First-principles data

| compound | space group | system | method | remark | substitution energy [eV] |
|---|---|---|---|---|---|
| rock-salt ZnO | Fm-3m | Ru substituting for Zn, 1 in 27 | r2SCAN+SOC | - | 3.02 |
| Ag<sub>3</sub>VS<sub>3</sub>Se | R3m | Cd atom occupying an Ag lattice site, substituted fraction x = 1/12 | DFT-r2SCAN | - | -0.60 |
| lanthanum bismuth telluride La<sub>4</sub>Bi<sub>3</sub>Te | I4/mmm | Ge atom occupying a Bi lattice site (site 1 of 2), substituted fraction x = 1/12 | DFT-PBEsol | - | 0.47 |
| Hf3ZrS5Se3 | P3m1 | Lu substituting for Hf (site 2 of 3), 1 in 9 | MS1 | doubtful: it includes the strain energy of another functional's geometry | 0.52 |
| magnesium cadmium telluride Mg<sub>2</sub>CdTe<sub>3</sub> | Cc | Bi atom occupying a Te lattice site (site 1 of 3), substituted fraction x = 1/18 | DFT-PBEsol | - | 2.32 |
| zirconium molybdenum germanide Zr<sub>2</sub>MoGe<sub>2</sub> | P4/mbm | Hf atom occupying a Zr lattice site, substituted fraction x = 1/12 | PET-OMat-S (machine-learned potential) | - | 0.20 |
| strontium scandium chromium oxide Sr<sub>3</sub>ScCrO<sub>6</sub> | R-3c | Cl atom occupying an O lattice site, substituted fraction x = 1/24 | DFT-PBEsol | not the ground state | 3.78 |
| Y-Ni-In compound Y<sub>6</sub>NiIn<sub>2</sub> | P-62m | Zr atom occupying an Y lattice site (14-fold site), substituted fraction x = 1/18 | r2SCAN+SOC | - | 0.20 |